BaMoSe3 in Pm-3m / PET-OMat-S (machine-learned potential) / polycrystalline P-wave velocity: 3.891 km s⁻¹ / transverse wave speed cT in a polycrystalline solid: 1.824 km s⁻¹ / Debye temperature from elastic constants: 206.4 K
YbPd2 in Fd-3m / DFT-PBEsol / polycrystalline P-wave velocity: 3.876 km s⁻¹ / transverse wave speed cT in a polycrystalline solid: 1.965 km s⁻¹ / Debye temperature from elastic constants: 252.2 K
AlBaO₃ in Pm3̄m / MACE-MPA-0 (machine-learned potential) / polycrystalline P-wave velocity: 6.326 km s⁻¹ / transverse wave speed cT in a polycrystalline solid: 3.317 km s⁻¹ / Debye temperature from elastic constants: 476.8 K
Cu3Li in Pm-3m / SevenNet-0 (machine-learned potential) / polycrystalline P-wave velocity: 5.114 km s⁻¹ / transverse wave speed cT in a polycrystalline solid: 2.478 km s⁻¹ / Debye temperature from elastic constants: 363.4 K
IrMgRuTa in F4̄3m / MACE-MPA-0 (machine-learned potential) / polycrystalline P-wave velocity: 5.243 km s⁻¹ / transverse wave speed cT in a polycrystalline solid: 2.765 km s⁻¹ / Debye temperature from elastic constants: 369.6 K
FeMo₃ in Pm3̄n / PET-OMat-S (machine-learned potential) / polycrystalline P-wave velocity: 5.771 km s⁻¹ / transverse wave speed cT in a polycrystalline solid: 3.172 km s⁻¹ / Debye temperature from elastic constants: 430.6 K
Rb4IrS4 in C2/m, on the lattice of Cs4IrS4 / DFT-PBEsol / polycrystalline P-wave velocity: 2.288 km s⁻¹ / transverse wave speed cT in a polycrystalline solid: 1.284 km s⁻¹ / Debye temperature from elastic constants: 131.0 K
LiO₆Ra₂Re in Fm3̄m / PET-MAD-S 1.6 (machine-learned potential) / polycrystalline P-wave velocity: 3.867 km s⁻¹ / transverse wave speed cT in a polycrystalline solid: 2.590 km s⁻¹ / Debye temperature from elastic constants: 352.0 K
PuGa3 in Pm-3m / DFT-PBEsol / polycrystalline P-wave velocity: 4.064 km s⁻¹ / transverse wave speed cT in a polycrystalline solid: 2.440 km s⁻¹ / Debye temperature from elastic constants: 304.2 K
Cd3PbSe4 in Pm-3m, on the lattice of Cd3PbS4 / PET-MAD-S 1.6 (machine-learned potential) / polycrystalline P-wave velocity: 4.177 km s⁻¹ / transverse wave speed cT in a polycrystalline solid: 2.018 km s⁻¹ / Debye temperature from elastic constants: 241.6 K
Fe₄NiPt₃ in Pmmm / DFT-PBEsol / polycrystalline P-wave velocity: 5.101 km s⁻¹ / transverse wave speed cT in a polycrystalline solid: 2.733 km s⁻¹ / Debye temperature from elastic constants: 388.6 K
NNbZr₃ in Pm3̄m / PET-OMat-S (machine-learned potential) / polycrystalline P-wave velocity: 5.838 km s⁻¹ / transverse wave speed cT in a polycrystalline solid: 2.999 km s⁻¹ / Debye temperature from elastic constants: 379.8 K
Cu3Au-type Cu₃Pd / HSE12s / polycrystalline P-wave velocity: 4.338 km s⁻¹ / transverse wave speed cT in a polycrystalline solid: 1.983 km s⁻¹ / Debye temperature from elastic constants: 283.7 K [experimental value: Cu3Pd (Fm-3m): Debye temperature = 323 K (calorimetric, disordered)]
Li₅MnPt₆ in Immm / DFT-PBEsol (remark: not the ground state) / polycrystalline P-wave velocity: 3.792 km s⁻¹ / transverse wave speed cT in a polycrystalline solid: 2.012 km s⁻¹ / Debye temperature from elastic constants: 281.7 K
Pt3Si in Pm-3m / MACE-MPA-0 (machine-learned potential) / polycrystalline P-wave velocity: 4.465 km s⁻¹ / transverse wave speed cT in a polycrystalline solid: 1.985 km s⁻¹ / Debye temperature from elastic constants: 271.8 K
Ni in R3̄m / DFT-PBEsol / polycrystalline P-wave velocity: 6.196 km s⁻¹ / transverse wave speed cT in a polycrystalline solid: 3.233 km s⁻¹ / Debye temperature from elastic constants: 493.4 K [experimental value: Ni (Fm-3m): Debye temperature = 440 K (calorimetric, fit at T near theta/2); Ni (fcc, Fm-3m): transverse speed of sound = 3080 m/s; Ni (phase not stated): longitudinal speed of sound = 6.04 km/s (bulk (plate) velocity)]
Al₂Co₃Cu in P4/mmm / DFT-r2SCAN (remark: doubtful: it relaxed to a cell whose proportions differ from the given one's by over 8%) / polycrystalline P-wave velocity: 6.435 km s⁻¹ / transverse wave speed cT in a polycrystalline solid: 3.689 km s⁻¹ / Debye temperature from elastic constants: 537.9 K
Pd₂Y in Fd3̄m / PET-OMat-S (machine-learned potential) / polycrystalline P-wave velocity: 4.391 km s⁻¹ / transverse wave speed cT in a polycrystalline solid: 2.169 km s⁻¹ / Debye temperature from elastic constants: 271.7 K
cubic CaO₃Si perovskite in Pm3̄m / MACE-MPA-0 (machine-learned potential) / polycrystalline P-wave velocity: 10.46 km s⁻¹ / transverse wave speed cT in a polycrystalline solid: 6.416 km s⁻¹ / Debye temperature from elastic constants: 1001 K [experimental value: CaO3Si (wollastonite, P-1): longitudinal speed of sound = 7.48 km/s, transverse speed of sound = 4.26 km/s, Debye temperature = 594 K (from elastic constants)]
BHfRh₃ in Pm3̄m / PET-MAD-S 1.6 (machine-learned potential) / polycrystalline P-wave velocity: 5.315 km s⁻¹ / transverse wave speed cT in a polycrystalline solid: 2.822 km s⁻¹ / Debye temperature from elastic constants: 391.6 K
Cr₇Ga₃ in C2/m / DFT-PBEsol (remark: doubtful) / polycrystalline P-wave velocity: 5.809 km s⁻¹ / transverse wave speed cT in a polycrystalline solid: 3.258 km s⁻¹ / Debye temperature from elastic constants: 465.7 K
AsAu₃Se₄ in P4̄3m / MACE-MPA-0 (machine-learned potential) / polycrystalline P-wave velocity: 2.716 km s⁻¹ / transverse wave speed cT in a polycrystalline solid: 0.574 km s⁻¹ / Debye temperature from elastic constants: 65.31 K
CdPo in F4̄3m / DFT-HSE06 / polycrystalline P-wave velocity: 2.697 km s⁻¹ / transverse wave speed cT in a polycrystalline solid: 1.316 km s⁻¹ / Debye temperature from elastic constants: 130.2 K
IrMn₃ in Pm3̄m / BEEF-vdW (remark: doubtful: the cell is unstable against strain in DFT) / polycrystalline P-wave velocity: 6.145 km s⁻¹ / transverse wave speed cT in a polycrystalline solid: 3.630 km s⁻¹ / Debye temperature from elastic constants: 523.4 K
Ba₂BrKO₆ in Fm3̄m / MACE-MPA-0 (machine-learned potential) / polycrystalline P-wave velocity: 4.787 km s⁻¹ / transverse wave speed cT in a polycrystalline solid: 2.625 km s⁻¹ / Debye temperature from elastic constants: 349.8 K
BiCl₆CsMn in P312 / DFT-PBEsol / polycrystalline P-wave velocity: 2.608 km s⁻¹ / transverse wave speed cT in a polycrystalline solid: 1.273 km s⁻¹ / Debye temperature from elastic constants: 131.6 K
Sr2UMgO6 in Fm-3m / CHGNet 0.3.0 (machine-learned potential) / polycrystalline P-wave velocity: 5.334 km s⁻¹ / transverse wave speed cT in a polycrystalline solid: 2.668 km s⁻¹ / Debye temperature from elastic constants: 366.6 K
Ba₂FeH₆ in Fm3̄m / PET-OMat-S (machine-learned potential) / polycrystalline P-wave velocity: 3.942 km s⁻¹ / transverse wave speed cT in a polycrystalline solid: 2.189 km s⁻¹ / Debye temperature from elastic constants: 302.9 K
Pd7Cd in Fm-3m / GFN1-xTB (tight binding) / polycrystalline P-wave velocity: 3.608 km s⁻¹ / transverse wave speed cT in a polycrystalline solid: 1.206 km s⁻¹ / Debye temperature from elastic constants: 162.4 K
CCr₂PtW in P4/mmm / DFT-PBEsol / polycrystalline P-wave velocity: 6.013 km s⁻¹ / transverse wave speed cT in a polycrystalline solid: 3.451 km s⁻¹ / Debye temperature from elastic constants: 497.5 K
Cu₇Sb in Fm3̄m / GFN1-xTB (tight binding) / polycrystalline P-wave velocity: 3.907 km s⁻¹ / transverse wave speed cT in a polycrystalline solid: 1.579 km s⁻¹ / Debye temperature from elastic constants: 219.1 K
double perovskite Ba₂MnO₆W / PET-OMat-S (machine-learned potential) (remark: not the ground state) / polycrystalline P-wave velocity: 5.371 km s⁻¹ / transverse wave speed cT in a polycrystalline solid: 2.965 km s⁻¹ / Debye temperature from elastic constants: 403.5 K